Calculated properties

LDA on r2SCAN+rVV10 geometries gives a free-standing (112) film of 8 cation layers cut from tetragonal (P42/nmc) Hf0.5Zr0.5O2 (indexed on a 3.6 × 3.6 × 5.2 Å cell, Hf and Zr in alternate planes, with 1 × (O added as a peroxide) on each face per 37 Å² cell) (remark: not checked against measurements; rough, as the bare film leaves this phase) a ΔE per O added as peroxide (from bare film + O<sub>2</sub>, ΔE < 0 favourable) of -0.351 eV. PBEsol on r2SCAN+rVV10 geometries predicts that a substrate-free ZrO<sub>2</sub> film with a thickness of 12 cation layers, cut parallel to the (101) plane of the polar Pca21 crystal (polar axis: c, cell area: 37 Å², adsorbed H<sub>2</sub>O: 3 per face, H⁺ moved from positive to negative face: 1) (remark: not checked against measurements; rough, as the bare film leaves this phase) has a ΔE per cell for H<sub>2</sub>O uptake by the bare film (ΔE < 0 is favorable) of -8.920 eV. r2SCAN on r2SCAN+rVV10 geometries gives a substrate-free HfO<sub>2</sub> film with a thickness of 8 cation layers, cut parallel to the (101) plane of the polar Pca21 crystal (polar axis c, in-plane lattice relaxed, with areas as cut, with 1 × (OH⁻ added on the positive face and H⁺ added on the negative face) per 36 Å² cell) (remark: not checked against measurements; rough, as the bare film leaves this phase) a reaction energy relative to the bare film per pair of charges added to the surfaces, with uptake of H<sub>2</sub>O (negative if favorable) of 0.049 eV.